Hg₄SeTe₂S (space group Pm), ordered Pm structure with 62% unlike-atom pairs by DFT-PBEsol -> energy relative to the Pm ordering with 46% unlike pairs 8.238 meV/atom
Cd₄S₂TeSe (space group P1) by TPSS (remark: doubtful: it includes the strain energy of another functional's geometry) -> energy relative to the Pm ordering with 46% unlike pairs 4.029 meV/atom